Simulation summary

| compound | space group | case | functional | remark | result |
|---|---|---|---|---|---|
| Mg3Ti3In2 | Amm2 | - | GGA-PBEsol | - | theoretical band gap 0.00 eV |
| tetragonal SnPdBaSi2 | I4mm, No. 107 | +4.5% shear deformation between [001] and [110] | WC+SOC | - | density of states within about 0.2 eV of the Fermi energy 0.361 states/eV per atom |
| orthorhombic Cu3Ba2S5 | Cmmm, No. 65 | (001)-plane biaxial strain: +2% | PET-MAD-S 1.6 (machine-learned potential) | - | lowest zone-center optical phonon frequency (negative if imaginary) 38.50 cm-1 |
| zinc-blende Si0.5Ge0.5 | - | uniaxial [110] strain of +0.75% | r²SCAN | - | ΔE vs. the undeformed cell 0.539 meV per atom; uniaxial stress (+ tensile, − compressive) 1.182 GPa |
| tetragonal PdPtAl2 | P4/mmm, No. 123 | - | HSE12s | - | bulk modulus 183 GPa |
| tetragonal ordered SrBr0.5Cl1.5 | P-4m2, No. 115 | - | LDA | - | aggregate compressional wave velocity V_P 4.119 km s⁻¹; speed of sound (shear waves, polycrystal) 1.991 km s⁻¹; Debye temperature (elastic) 221.0 K |
| MgY2O4 | Cmce | - | r²SCAN | - | conduction-band effective mass 1.16 mₑ |
| trigonal InAl3As3Bi | P3m1, No. 156 | - | r²SCAN | without LO-TO splitting | maximum zone-center phonon frequency (no LO-TO splitting) 372 cm-1 |
| tetragonal CuHg5 | P4/mmm, No. 123 | - | PET-MAD-S 1.6 (machine-learned potential) | - | atomic volume 22.7 A^3/atom |
| hexagonal La2CSe | P6_3/mmc, No. 194 | - | HSE12s | - | conduction-band effective mass 0.25 mₑ |
| rhombohedral MgCs2C2O6 | R-3m, No. 166 | - | vdW-DF3-opt2 | - | conduction-band effective mass 0.81 mₑ |
| MgCdZn2Te2Se2 | C2 | - | PET-OMAD-S (machine-learned potential) | - | atomic volume 27.6 A^3/atom |
| orthorhombic ZnMg3CsPAs2 | Pmm2, No. 25 | - | r²SCAN | - | atomic volume 25.3 A^3/atom |
| Ti2GaSb3 | P-4m2 | on the lattice of Zr2GaSb3 | PET-OMAD-S (machine-learned potential) | without LO-TO splitting | maximum zone-center phonon frequency (no LO-TO splitting) 204 cm-1 |
| hexagonal ZnCaOTe | P6_3mc, No. 186 | - | SevenNet-0+D3(BJ) (machine-learned potential) | - | formation energy from the elements -1.64 eV/atom |
| Hf2Ru | P-3m1 | - | MS1 | - | theoretical band gap 0.00 eV |
| HfMg5 | P2/m | - | HSE06 | - | atomic volume 22.1 A^3/atom |
| cubic Au7Si | Fm-3m, No. 225 | - | TM | - | atomic volume 16.9 A^3/atom |
| Rb2Se | Fdd2 | on the lattice of Cs2Se | PBEsol+D3 | - | theoretical band gap 1.50 eV |
| monoclinic W4Se3STe4 | Pm, No. 6 | - | rVV10 | - | formation energy from the elements -0.23 eV/atom |
| rhombohedral NiF3 | R-3c, No. 167 | - | GGA-PBEsol | - | maximum site-projected spin moment 0.799 μ_B |
| trigonal Al4InBP6 | P3m1, No. 156 | - | GFN1-xTB (tight binding) | - | atomic volume 20.7 A^3/atom |
| hexagonal AgBa2LiSb2 | P-6m2, No. 187 | - | PBE0-1/3 | - | theoretical band gap 1.86 eV |
| monoclinic Pb2Te5 | C2/m, No. 12 | - | GGA-PBEsol | - | formation energy from the elements -0.08 eV/atom |
| tetragonal HgNa2SiS4 | I-42m, No. 121 | - | HISS | - | theoretical minimum vertical band gap 3.428 eV; harmonic average of the effective mass of holes over crystal directions 1.253 mₑ; arithmetic mean of the Voigt and Reuss shear moduli 10.50 GPa; VRH Young's modulus 29.14 GPa; c11 56.80 GPa; c12 43.22 GPa |
| InGeTe2 | R-3m | -1% uniaxial strain along [1-100] | PET-OMat-S (machine-learned potential) | - | lowest zone-center optical phonon frequency (negative if imaginary) 50.22 cm-1 |
| tetragonal Ag5Cd | P4/mmm, No. 123 | - | PET-OMAD-S (machine-learned potential) | - | atomic volume 17.1 A^3/atom |
| Mo3S5Se | R3 | - | rVV10 | without LO-TO splitting | maximum zone-center phonon frequency (no LO-TO splitting) 438 cm-1 |
| tetragonal Al2Ba2O5 | I-42m, No. 121 | - | PBEsol+D3(BJ) | doubtful: it includes the strain energy of another functional's geometry | formation energy from the elements -2.98 eV/atom |
| rhombohedral Hg2Pb3SSe4 | R3m, No. 160 | - | PET-OMAD-S (machine-learned potential) | without LO-TO splitting | maximum zone-center phonon frequency (no LO-TO splitting) 208 cm-1 |
| rhombohedral BiLi2NaBr6 | R-3, No. 148 | (0001)-plane biaxial strain: +0.75% | r²SCAN | - | strain along the (0001) plane normal -0.647 % |
| cubic RuV2Ta | F-43m, No. 216 | - | rMS-RPBEl | - | theoretical band gap 0.00 eV |